Calculated properties

Calculations on the (100) surface of GeSc2Te4 in I-4m2 (5.9 Å film) with GGA-PBE yield a mean nearest-neighbour (NN) spacing of 2.783 angstrom, a separation of the film's two opposite outermost atomic planes of 3.757 angstrom and a closest atom–atom distance of 2.752 angstrom.